Calculated properties

Compound & Symmetry & Case & Theory & Tensile surface stress averaged over directions [N/m] \\
\hline
YCu$_{4}$In & F$\bar{4}$3m & (100) face, terminated by a half-occupied layer of Y over 2 Cu & DFT (r2SCAN) & 1.4 \\